DFT results

Task: estimate the hybrid DFT (HSE06) result for Co2Ga2Ge in No. 164.
Answer: electronic density of states near the Fermi level (within about 0.4 eV) 0.448 states/eV per atom

Task: estimate the DFT (PBEsol) result for Ti2WRu in No. 123.
Answer: electronic density of states near the Fermi level (within about 0.4 eV) 0.810 states/eV per atom

Task: estimate the DFT (r2SCAN) result for Ti3Cr3CN5 in P3m1 (remark: not the ground state).
Answer: electronic density of states near the Fermi level (within about 0.4 eV) 0.366 states/eV per atom, electron spin polarization in an energy window around EF 37.20 % and maximum spin magnetic moment on a single atom 2.598 μB

Q: What does BLYP give for Mn substituting for Pt (site 3 of 3) in Fe4Pt5Ni in P4/mmm (10% Mn)?
A: The electronic density of states near the Fermi level (within about 0.4 eV) is 1.013 states/eV per atom, the electron spin polarization in an energy window around EF is -39.23 %, the net magnetic moment of the simulation cell (spin only) is 30.88 μB and the maximum spin magnetic moment on a single atom is 3.411 μB.

Task: estimate the vdW-DF-C09 result for Sr3LaMgIn3 in No. 160.
Answer: electronic density of states near the Fermi level (within about 0.4 eV) 0.688 states/eV per atom

Task: estimate the hybrid DFT (HSE06) result for Mn_V in tetragonal ZnV2O4 (1 in every 8 substituted) (remark: doubtful: the cell isn't fully relaxed).
Answer: electronic density of states near the Fermi level (within about 0.4 eV) 0.000 states/eV per atom, net magnetic moment of the simulation cell (spin only) 2 μB and maximum spin magnetic moment on a single atom 3.502 μB

Q: What does DFT (r2SCAN) give for Sc2Hf3Co2 in No. 2?
A: The electronic density of states near the Fermi level (within about 0.4 eV) is 1.042 states/eV per atom.

Task: estimate the HSEsol result for ScNiAl in No. 157.
Answer: electronic density of states near the Fermi level (within about 0.4 eV) 0.519 states/eV per atom

Q: What does hybrid DFT (HSE06) give for SrPd2SnAs in No. 129?
A: The electronic density of states near the Fermi level (within about 0.4 eV) is 0.380 states/eV per atom.

Q: What does r2SCAN+SOC give for MgHf3Pd4 in No. 123?
A: The electronic density of states near the Fermi level (within about 0.4 eV) is 0.733 states/eV per atom.

Task: estimate the hybrid DFT (HSE06) result for In_Pd (site 2 of 2) in PtPd3Te8 in No. 164 (1 in every 9 substituted).
Answer: electronic density of states near the Fermi level (within about 0.4 eV) 0.332 states/eV per atom

Task: estimate the TM result for Au2Ag8In in C2/m.
Answer: electronic density of states near the Fermi level (within about 0.4 eV) 0.274 states/eV per atom